Simulation summary

When YSc3In4Al4N12 (P3m1) is calculated with PBEsol, the bulk modulus B is 206 GPa.